Calculated properties

* ordered Ge₀.₁₂₅Si₀.₈₇₅ (R3), point defect Sb_Ge, 1/4 substitution: GFN1-xTB (tight binding) density of states N(E) averaged over approximately E_F ± 0.4 eV 0.230 states/eV per atom
* WV3O8 (Pmmm): DFT (PBEsol) density of states N(E) averaged over approximately E_F ± 0.4 eV 0.532 states/eV per atom, electron spin polarization in an energy window around E_F 66.24 %, largest on-site spin moment 1.212 μB
* SrZn₃Cu₂ (P6/mmm): PW91 density of states N(E) averaged over approximately E_F ± 0.4 eV 0.474 states/eV per atom
* La₅Sb₃ (P6₃/mcm), point defect Zr_La (8-fold site), 1/20 substitution: r2SCAN meta-GGA density of states N(E) averaged over approximately E_F ± 0.4 eV 0.906 states/eV per atom
* Co₂ZrSi₂ (I4/mmm), point defect V_Co⁰, 25-atom simulation cell: DFT (PBEsol) density of states N(E) averaged over approximately E_F ± 0.4 eV 0.575 states/eV per atom
* Zr2Pt2SiGe3 (Pm): r2SCAN meta-GGA density of states N(E) averaged over approximately E_F ± 0.4 eV 0.382 states/eV per atom
* PtHg2GaPb2 (R-3m), neutral Pt vacancy, 24-atom cell: r2SCAN meta-GGA density of states N(E) averaged over approximately E_F ± 0.4 eV 0.398 states/eV per atom
* Si₈Ge₆SnC (Cm): BLYP density of states N(E) averaged over approximately E_F ± 0.4 eV 0.091 states/eV per atom
* α-SnO (P4/nmm), In substituting for Sn, 1 in 16: r2SCAN meta-GGA density of states N(E) averaged over approximately E_F ± 0.4 eV 0.083 states/eV per atom
* Ir₃Te₂Se₄ (Cm): r2SCAN meta-GGA density of states N(E) averaged over approximately E_F ± 0.4 eV 0.216 states/eV per atom, mixing enthalpy with respect to C2/m IrTe₂ and C2/m IrSe₂ -3.674 meV atom⁻¹
* ordered Hf₁.₅Zr₀.₅MoN₃ (R3): DFT (PBEsol) density of states N(E) averaged over approximately E_F ± 0.4 eV 0.427 states/eV per atom
* Pd2Pt2GeSi3 (Pm): DFT (PBE) (remark: doubtful: the average over energy may be far from the value at the Fermi level itself, and can even change the other way) density of states N(E) averaged over approximately E_F ± 0.4 eV 0.273 states/eV per atom
* VTaC₂ (P4/mmm), point defect Ti_Ta, 1/8 substitution: DFT (PBE) density of states N(E) averaged over approximately E_F ± 0.4 eV 0.481 states/eV per atom
* antifluorite Mg₂Pb, point defect Cu_Mg, 1/16 substitution: r2SCAN meta-GGA density of states N(E) averaged over approximately E_F ± 0.4 eV 0.133 states/eV per atom
* ordered Ta₀.₅Nb₀.₅C (R3̄m), point defect V_Nb⁰, 28-atom simulation cell: r2SCAN+SOC density of states N(E) averaged over approximately E_F ± 0.4 eV 0.265 states/eV per atom
* L12 MnNi3 (Pm-3m), Al substituting for Ni, 8.33% Al: DFT (PBEsol) (remark: doubtful) density of states N(E) averaged over approximately E_F ± 0.4 eV 0.760 states/eV per atom, electron spin polarization in an energy window around E_F 24.60 %
* Sc2Ge2Sb2Te3Se5 (Pm): DFT (PBE) (remark: doubtful) density of states N(E) averaged over approximately E_F ± 0.4 eV 0.123 states/eV per atom
* VWS₂Se₂, 2D slab: r2SCAN meta-GGA (remark: doubtful) density of states N(E) averaged over approximately E_F ± 0.4 eV 0.452 states/eV per atom
* HfTaC₂ (P4/mmm): AM05 density of states N(E) averaged over approximately E_F ± 0.4 eV 0.244 states/eV per atom
* ordered In₁.₅Al₀.₅NP (Cmm2), point defect Hg_In (site 2 of 2), dopant: Hg, 8.33%: vdW-DF2 density of states N(E) averaged over approximately E_F ± 0.4 eV 0.134 states/eV per atom
* Mg₂Y Laves phase, point defect Mg_Y⁰, 36-atom simulation cell: DFT (PBE) density of states N(E) averaged over approximately E_F ± 0.4 eV 0.951 states/eV per atom
* SnGe2Bi3Sb3Se12, sheet: DFT (PBE) density of states N(E) averaged over approximately E_F ± 0.4 eV 0.149 states/eV per atom
* LaRu₂Si₂ (I4/mmm): DFT-LDA density of states N(E) averaged over approximately E_F ± 0.4 eV 0.483 states/eV per atom
* Re2RuPtSi2 (Pmn21): DFT (PBEsol) density of states N(E) averaged over approximately E_F ± 0.4 eV 0.554 states/eV per atom
* Heusler LiPd₂Ge (Fm3̄m), point defect V_Ge⁰, 32-atom simulation cell: r2SCAN meta-GGA (remark: doubtful: the average over energy may be far from the value at the Fermi level itself, and can even change the other way) density of states N(E) averaged over approximately E_F ± 0.4 eV 0.441 states/eV per atom
* rock-salt InN (Fm-3m), neutral In vacancy, 32-atom cell: WC (remark: doubtful) density of states N(E) averaged over approximately E_F ± 0.4 eV 0.385 states/eV per atom
* Sr2In2GaPb (P3m1), Au substituting for Ga, 1 in 4: PBE+D3 density of states N(E) averaged over approximately E_F ± 0.4 eV 0.364 states/eV per atom
* ordered Hf₀.₂₅Zr₀.₂₅Ti₀.₅Si₂ (Cm), point defect Nb_Ti, 1/4 substitution: r2SCAN meta-GGA density of states N(E) averaged over approximately E_F ± 0.4 eV 0.299 states/eV per atom
* ordered W₀.₅Mo₀.₅GeSi (Amm2), point defect Hf_W, dopant: Hf, 25%: AM05 density of states N(E) averaged over approximately E_F ± 0.4 eV 0.256 states/eV per atom
* HfZr2Ti2N5 (C2/m), Ta substituting for Zr, 25% Ta: DFT-LDA density of states N(E) averaged over approximately E_F ± 0.4 eV 0.402 states/eV per atom
* CaAl₂Si₂ (P3̄m1), point defect Ga_Al, dopant: Ga, 8.33%: PBE+D3 density of states N(E) averaged over approximately E_F ± 0.4 eV 0.134 states/eV per atom
* RhIrO₄ (Pmn2₁), point defect N_O (next to 3 Rh), dopant: N, 12.5%: r2SCAN meta-GGA density of states N(E) averaged over approximately E_F ± 0.4 eV 0.413 states/eV per atom